[r2SCAN ΔSCF on r2SCAN+rVV10 geometries] bare (111) surface of cubic bixbyite In2O3, surface O atom (bonded to Mo of the adsorbate; 3.4 Å above the adsorbate-free surface's top heavy atom) beside reacted MoF6 (split into F5MoO (with O from the slab, on In) and F (on In)), θ = 0.56 nm⁻² (remark: its lab check passed, but had no case like this; other products may be lower): initial-state part of BE(O 1s) − BE(substrate O 1s) = 2.35 eV